When PtHf₄C₄Sn (P3m1) is calculated with r²SCAN+rVV10 (remark: doubtful: it includes the strain energy of another functional's geometry), the formation energy from the elements is -0.33 eV/atom.
We ran PET-OMat-S (machine-learned potential) on W₃MoSSe₇ (P3m1) (remark: doubtful: it includes the strain energy of another functional's geometry) and found that its formation energy from the elements is -0.59 eV/atom.
When Sr₂Cu₂VF₁₂ (P1̄) is calculated with PBE+U, the formation energy from the elements is -3.04 eV/atom.
When PrMn₄Cu₃O₁₂ (Im3̄) is calculated with PBE+U, the formation energy from the elements is -1.84 eV/atom.
We ran LDA on Y2Sc3InN6 (Cm) (remark: doubtful: it includes the strain energy of another functional's geometry) and found that its formation energy from the elements is -1.81 eV/atom.
We ran r²SCAN on CdCoAl₄ (Pmma) (remark: doubtful: it includes the strain energy of another functional's geometry) and found that its formation energy from the elements is -0.14 eV/atom.
When Ti₃WCo₈ (R3m) is calculated with PET-OMat-S (machine-learned potential), the formation energy from the elements is -0.22 eV/atom.
We ran TPSS on ZrGe₃O₈ (P2/m) (remark: doubtful: it includes the strain energy of another functional's geometry) and found that its formation energy from the elements is -2.05 eV/atom.